First-principles data

The etch step (*N)SiF3 + HF(g) + H2O(g) → *NH + H2O(g) + SiF4(g) (HF breaking the last Si-N back bond, with H2O as the proton's relay; once the site has reacted with 2 HF; the site also has a dative bond to *NH2) on Si₃N₄ (amorphous, surface NH₂: 4.3 nm⁻², surface NH: 4.3 nm⁻²) (initial d(Si–F) = 1.61, 1.61 and 1.63 Å, d(Si–N) = 1.72 and 2.15 Å at the reacting Si, 1.72 Å bond cleaved, 1.16 nm² supercell) was studied in transition-state theory on rev-vdW-DF2//r2SCAN+rVV10 (remark: r2SCAN+rVV10 missed its lab check on barriers; a higher saddle may lie on the way; its edge-sharing tetrahedra may be unusually reactive; one patch of a glass that a learned potential made; one site of one small amorphous model; the surface is metastable, as it has a lower form), where its decadic logarithm of the barrier-crossing rate constant in s⁻¹ from the adsorbed state at 25 °C equals -14.2, its decadic logarithm of the barrier-crossing rate constant in s⁻¹ from the adsorbed state at 250 °C equals -3.3 and its decadic logarithm of the barrier-crossing rate constant in s⁻¹ from the adsorbed state at 600 °C equals 2.4.
Within DFT-r2SCAN, defect complex V_O + 2 H near the heterointerface of a monoclinic HfO₂(001) film on amorphous SiO₂ (defect depth 0.7 Å from interface 1, host m-HfO₂) (remark: one site in one model; the passivant doesn't stay bonded at the defect; a nearby site is lower; a lower state of another sort isn't counted; its depth differs with its charge; not checked against measurements) is found to have a binding energy (positive if bound) relative to 2 free H atoms (Fermi level at the VBM of monoclinic HfO2) of 8.03 eV.
An O atom (neighbours Zn at 1.95 Å (which has 4 O), Zn at 1.99 Å (4 O), Zn at 2.06 Å (4 O), In at 2.22 Å (4 O); 2.88 Å from the defect) at an O vacancy with one H 3.9 Å away (charge 0; as H on metal; the missing O was bonded to 1 In and 3 Zn; the metals nearest to the vacant site are In at 1.9 Å, Zn at 1.9 Å, In at 2.4 Å, In at 2.6 Å and Zn at 3.2 Å) in amorphous In-Zn-O with In:Zn = 1:2 was studied in HSE06 on r2SCAN geometries (remark: not checked against measurements; a learned potential made the glass; it may ionize in a larger cell; this form is never the stable one in HSE06), where its ¹⁷O isotropic hfcc equals -50.8 MHz, its ¹⁷O hyperfine coupling Axx (smallest-magnitude principal value) equals -41.3 MHz, its principal ¹⁷O hyperfine coupling constant of intermediate magnitude equals -41.3 MHz and its oxygen-17 principal hyperfine parameter A of largest magnitude equals -69.8 MHz.
a single In adatom on Pd(111) was studied in transition-state theory on r2SCAN+rVV10 with PBEsol's prefactor (remark: this method missed its lab check on barriers; the slab's magnetism may be an artefact), where its single-path hopping rate in the most favorable direction at 25 °C equals 2.5e+10 s⁻¹ and its single-path hopping rate in the most favorable direction at 100 °C equals 5.6e+10 s⁻¹.